Calculated properties

Task: estimate the harmonic transition-state theory on optB88-vdW//rev-vdW-DF2 result for the reaction SiCl* + H* → HCl* + Si* on Si-terminated Mo5Si3(110) (remark: the same calculation in rev-vdW-DF2 missed its lab check on barriers).
Answer: lg(kf/s⁻¹) at 200 °C, site-normalised, unit coverages -7.3, lg(kf/s⁻¹) at 300 °C, site-normalised, unit coverages -3.6, lg(kf/s⁻¹) at 400 °C, site-normalised, unit coverages -1.1 and lg(k_rev/s⁻¹) at 300 °C, site-normalised, unit coverages 10.8

Q: What does rev-vdW-DF2 give for one Ge atom filling a single Ta vacancy 1.3 Å beneath the Al-terminated (110) facet of Al₃Ta (relaxed Ge position: off-site)?
A: The perpendicular height of germanium measured from the outermost atoms of the clean surface is 0.14 Å, the Ge displacement from the ideal lattice site is 1.40 Å, the d_min(Ge–Al) is 2.68 Å, the q_Bader(Ge) is -1.04 e and the maximal displacement magnitude among host atoms is 0.21 Å.

Q: What does rev-vdW-DF2 give for WCl4 adsorbed on Si-terminated tetragonal WSi2(112) precovered with 14.5 Si per nm² (1.24 nm² cell) (remark: the surface itself rearranges; an adsorbed state may be short-lived; the search may have missed a lower arrangement of the layer)?
A: The minimum bond length from adsorbed-species tungsten to surface silicon is 2.46 Å, the minimum bond length from adsorbed-species chlorine to surface silicon is 2.25 Å and the maximum W-Cl bond length within the adsorbate is 2.52 Å.

Q: What does ωB97M-V//ωB97X-D3(BJ) give for gaseous Mo(dmae)⁻ (quintet, rearranged, anion of: (2-dimethylaminoethoxo)molybdenum) (remark: a ground state's spin is unsure)?
A: The E_elec(S=3) − E_elec(S=2) is 0.25 eV.

Task: estimate the PBEsol on rescaled r2SCAN geometries (VASP) result for Hf on Ge's site at the intrinsic stacking fault on (111) in Ge (space group Fd-3m) (charge 0, relative to its site in the bulk) (remark: not checked against measurements).
Answer: E_site at d = 0.4 Å from the fault center (hexagonal layer) -0.240 eV and E_site at d = 2.9 Å from the fault center (hexagonal layer) -0.177 eV

Task: estimate the RPBE on rescaled rev-vdW-DF2 geometries result for substitutional N on one Si site 4.4 Å below the Si-terminated (112) surface of tetragonal MoSi₂ (relaxed N position: off-site) (remark: the same calculation in rev-vdW-DF2 missed its lab check on pure metals).
Answer: formation energy of substitutional N at the Si site relative to NH₃(g) − 3/2 H₂(g) and Si(s) 4.34 eV

Task: estimate the harmonic transition-state theory on rev-vdW-DF2 result for the surface reaction CH₂_ads → CH_ads + H_ads on single-crystal Pt(111) (remark: this method missed its lab check on barriers).
Answer: log10 of the rate constant of the forward reaction in s⁻¹ at 200 °C 12.1, log10 of the rate constant of the forward reaction in s⁻¹ at 300 °C 12.3, log10 of the rate constant of the forward reaction in s⁻¹ at 400 °C 12.4 and lg(k_rev/s⁻¹) at 300 °C, site-normalised, unit coverages 5.8

Q: What does r2SCAN + T-matrix and Boltzmann transport give for W on Ga's site in zinc-blende GaP (space group F-43m) (charge -1, no free-carrier scattering, 1e20 defects/cm³) (remark: this method missed its lab check on dopants that give free carriers; the defect's scattering is probably a little low)?
A: The lattice thermal conductivity (LTC) at T = 200 K is 57.7 W/mK, the lattice thermal conductivity (LTC) at T = 400 K is 32.6 W/mK and the lattice thermal conductivity (LTC) at T = 600 K is 23.4 W/mK.

Task: estimate the r2SCAN+rVV10 result for the reaction Si-O + HCl → Si-Cl + H-O of one molecule with one Si-O bond in porous organosilicate glass (SiCOH) with two methyl groups to three Si (modelled as Si27C18O45H54) (at one 1.62 Å bond picked as typical, with the attacked Si bonded to 3 O and 1 C, and the leaving O to 2 Si at an angle of 141° to the bond, at the transition state) (remark: the glass is a bond-switching model).
Answer: Bader charge on the attacked Si atom 3.05 e, q_Bader(leaving O) -1.54 e, net Bader charge on the reacting molecule's Cl -0.74 e and Bader charge on the transferred H atom 0.67 e

Task: estimate the r2SCAN + T-matrix and Boltzmann transport result for a tantalum substitutional on indium in GaInZnO₄ (space group R3m) (ordered approximant, net defect charge +2 e, 1×10²⁶ defects/m³, e-ph scattering omitted) (remark: this method missed its lab check on dopants that give free carriers; the defect's scattering is probably a little low; the real, disordered material conducts heat much less well).
Answer: mean phonon relaxation rate due to defect scattering at 0.5 THz 0.021 ns⁻¹, mean phonon relaxation rate due to defect scattering at 1 THz 0.32 ns⁻¹, mean phonon relaxation rate due to defect scattering at 1.5 THz 2.9 ns⁻¹, mean phonon relaxation rate due to defect scattering at 2 THz 33 ns⁻¹, mean phonon relaxation rate due to defect scattering at 3 THz 74 ns⁻¹ and mean phonon relaxation rate due to defect scattering at 4 THz 74 ns⁻¹

Task: estimate the r2SCAN meta-GGA result for defective WZ Zn₀.₆₇Mg₀.₃₃O with an uncompensated vacancy fraction of 2.08% on the O sublattice (zero stress, one Zn₃₂Mg₁₆O₄₇ SQS supercell, coherent switching path through the planar layered-hexagonal structure) (remark: not checked against measurements).
Answer: ferroelectric switching barrier 61.7 meV per formula unit, energy of the polarization-reversed state with respect to the starting state, for a fixed dopant arrangement 0.3 meV per formula unit and Ps along c (ΔP/2) 82.8 μC/cm²

Task: estimate the r2SCAN+rVV10//rev-vdW-DF2 result for the reaction CH2NH* → CHNH* + H* on Cu(111) (remark: not checked against measurements).
Answer: ΔE of reaction with adsorbates at infinite separation 0.23 eV

Task: estimate the rev-vdW-DF2 result for one Cr atom on free-standing monolayer 1H-NbS2 with one S vacancy in the upper face (where it lands from above, in a periodic sheet of 47 atoms).
Answer: work function of the face carrying the atom 5.65 eV

Q: What does r2SCAN meta-GGA give for an added Ni atom in organosilicate glass (SiCOH), methyl-to-silicon ratio 2:3 (q = +1, EF = Eg/2 above the VBM, average of the lowest-energy sites of all cells) (remark: not checked against measurements; the glass is a bond-switching model)?
A: The heat of solution relative to bulk Ni is 2.62 eV and the incorporation energy relative to an isolated Ni atom is -1.97 eV.

Task: estimate the B2GP-PLYP-D3(BJ)//ωB97X-D3(BJ) result for gaseous Co(CO)2(NO)(CNMe) (name: dicarbonyl(methyl isocyanide)(nitrosyl)cobalt) (remark: an electronic state is unsure).
Answer: VIE 8.18 eV

Task: estimate the RPBE//rev-vdW-DF2 result for the reaction cyclo[CH2CH2CH2CH2CH]* → cyclo[CH2CH2CH2CHCH]* + H* on Al/Co-terminated CoAl(110).
Answer: intrinsic activation energy of the surface step, from the adsorbed reactant 0.07 eV

Q: What does HSE06-D3(BJ) on r2SCAN+rVV10 geometries give for a van der Waals stack of two oppositely oriented ZrSe₂ monolayers in the AbC AcB arrangement (compressive normal stress of 4 GPa across the layers, letters run bottom to top, capital letters denote anions) (remark: not checked against measurements)?
A: The ΔV (top vacuum − bottom vacuum) is 70.8 mV.

Task: estimate the r2SCAN+rVV10 result for a rutile TiO₂ supercell (8 formula units) with 1 La and 1 Ta substituting for Ti atoms (space group P1, fully optimized lattice, most stable atomic arrangement found) (remark: not checked against measurements; the rutile cell is partly reconstructed).
Answer: Δr_max(O) from the ideal site 0.50 Å

Q: What does CCSD(T)//ωB97X-D3(BJ) give for the gas-phase ion-pair formation e⁻ + NEtMe → MeN=CH2⁺ + CH3⁻ + e⁻ (parent molecule: ethylmethylaminyl radical) (remark: not checked against measurements)?
A: The thermochemical reaction threshold ΔE(0 K) is 9.98 eV.

Task: estimate the RPBE on r2SCAN geometries result for vacancy-mediated migration of tungsten in Ti₅Si₃ (space group P6₃/mcm) (on the Ti sublattice, in a pair with one Ti vacancy) (remark: the same calculation in r2SCAN missed its lab check).
Answer: Ea for diffusion at constant cv 2.86 eV

Q: What does PBE0-D3(BJ) on r2SCAN+rVV10 geometries give for one He atom in non-crystalline HfO₂ (remark: not checked against measurements; a learned potential made the glass; in some cells the top is approximate, as no saddle converged)?
A: The median permeation barrier over 5 cells (highest point on the lowest-barrier path through the glass, relative to the free gas) is 1.85 eV and the median migration energy Em of 5 model cells (deepest site to the peak of the lowest-barrier path across the glass) is 1.58 eV.

Task: estimate the scalar-relativistic PBE0 result for the rhodium–rhenium neutral-atom pair in isolation (lowest state found, head-on (180° c.m. scattering), c.m. energies) (remark: not checked against measurements; lacks spin-orbit coupling, which matters here).
Answer: closest-approach distance at 1 eV 1.793 Å, closest-approach distance at 3 eV 1.713 Å, closest-approach distance at 10 eV 1.563 Å, closest-approach distance at 30 eV 1.389 Å and closest-approach distance at 100 eV 1.166 Å

Task: estimate the transition-state theory on HSE06-D3(BJ)//r2SCAN+rVV10 result for the reaction O-H* + MoO2Br2 → O-MoOBr2(OH)* on methylated amorphous SiO₂ with 2.8 Si-CH₃/nm² and 1.4 OH/nm² (model of SiOCH) (1.45 nm² supercell, gas pressure 10 Pa) (remark: r2SCAN+rVV10 missed its lab check on sticking probabilities; one patch of a glass that a learned potential made; the product can fall back, so it assumes a further step that takes 1 s; the slab may have a lower form; with estimated vibrations).
Answer: lg(r_net / s⁻¹) per site, competing pathways excluded, T = 150 °C -6.8, lg(r_net / s⁻¹) per site, competing pathways excluded, T = 250 °C -8.2, lg(r_net / s⁻¹) per site, competing pathways excluded, T = 350 °C -9.2 and lg(r_net / s⁻¹) per site, competing pathways excluded, T = 450 °C -9.9

Task: estimate the HSE06 hybrid DFT result for near-interface V_O, monoclinic HfO₂(001) on amorphous SiO₂ (site 2.5 Å inside monoclinic HfO₂, counted from interface 1, coordinated to 4 Hf) (remark: one site in one model; this method missed its lab check).
Answer: ε_opt(-1→-2) above the m-HfO₂ VBM 6.16 eV, E_relax after vertical transition (-1 → -2) 0.67 eV, ε_opt(-2→-1) above the m-HfO₂ VBM 4.72 eV, E_relax after vertical transition (-2 → -1) 0.78 eV and 1D configuration coordinate offset ΔQ, charge states -1/-2 2.5 amu^½ Å

Q: What does r2SCAN meta-GGA give for an In atom (neighbours O at 2.08, 2.11, 2.13, 2.15 and 2.19 Å; nearest metal Ga at 3.14 Å; 5.27 Å from the defect) at an O vacancy (charge +1; the missing O was bonded to 2 Ga and 1 Zn; nearest metals Zn at 1.8 Å, Ga at 1.9 Å, Ga at 2.3 Å, Ga at 2.9 Å and Ga at 3.6 Å) in non-crystalline In–Ga–Zn oxide with [In]:[Ga]:[Zn] = 1:2:1 (remark: a learned potential made the glass; this form is never the stable one in HSE06)?
A: The Ns↑ − Ns↓ in the atom's PAW sphere is 0.005 electrons, the p-electron spin moment of the atom within its PAW sphere is 0.005 electrons and the on-site d spin population (PAW sphere) is 0.002 electrons.

Task: estimate the a collision-limit estimate on ωB97M(2)//PBE0-D3(BJ) result for the gas-phase reaction Se(hmds)2 → Se(hmds) + hmds (hmds: bis(trimethylsilyl)amido) (remark: not checked against measurements).
Answer: log10 of an upper bound on the high-pressure rate constant in s⁻¹ at 200 °C -4.0, log10 of an upper bound on the high-pressure rate constant in s⁻¹ at 300 °C 0.6 and log10 of an upper bound on the high-pressure rate constant in s⁻¹ at 400 °C 3.9

Task: estimate the r2SCAN+rVV10 result for polar orthorhombic (Pca21) HfO2 with Ti on 6.25% of the cation sites ((111) film at +2% biaxial strain, one quasi-random Hf30Ti2O64 cell, uniform polarization reversal with oxygen crossing the cation planes, through Pbcm).
Answer: transition-state volume per cation 33.00 Å3 and calculated Eg (at the transition state) 3.39 eV

Task: estimate the HSE06 on r2SCAN geometries result for an O atom (bonded to 2 In and 1 Ga; 1.49 Å from the defect) at interstitial H (charge -1; as a hydroxyl; nearest metals In at 2.5 Å, In at 2.7 Å, Ga at 2.8 Å, In at 2.8 Å and In at 2.9 Å) in non-crystalline In–Ga–Zn oxide with [In]:[Ga]:[Zn] = 2:2:1 (remark: such values missed their lab check; a learned potential made the glass; metals trap two of the electrons, and in HSE06 such forms are almost never as stable as charge +1).
Answer: nuclear quadrupole coupling constant C_Q of ¹⁷O 3.40 MHz

Q: What does rev-vdW-DF2 give for N2 adsorbed on Si-terminated C54-TiSi2(111) (remark: this method missed its lab check)?
A: The adsorption energy E_ads (negative = bound) is -0.35 eV and the formation energy relative to NH₃(g) and H₂(g) is 1.33 eV.

Task: estimate the RPBE ΔSCF on r2SCAN+rVV10 geometries result for a surface Si atom (bonded to 3 Co and 2 Si, and to S of the adsorbate; level with the adsorbate-free surface's top heavy atom) beside intact adsorbed COS on bare CoSi2(111), ending in a Si-Co-Si trilayer (coverage 0.91 per nm²) (remark: its lab check passed, but had no case like this; at best metastable, as a reacted form is lower).
Answer: Si 2p3/2 core-level binding energy relative to EF (calibrated against one experimental peak) 99.54 eV and XPS chemical shift of Si 2p3/2 from the substrate component 0.04 eV

Task: estimate the r2SCAN meta-GGA result for a molybdenum substitutional on aluminum in α-Al₂O₃ (in the q = +3 charge state).
Answer: on-site spring constant k_min of molybdenum in the most compliant direction 37.1 eV/Å², Mo self-force constant in the principal direction of intermediate stiffness 44.3 eV/Å² and largest eigenvalue of the on-site force-constant matrix of Mo 44.3 eV/Å²

Task: estimate the harmonic transition-state theory on RPBE//rev-vdW-DF2 result for the reaction WOBr4* → WBr4* + O* on W(110) (remark: only an estimate, as no saddle converged; a reactant or product has no intact minimum).
Answer: lg(k_rev/s⁻¹) at 300 °C, site-normalised, unit coverages 2.0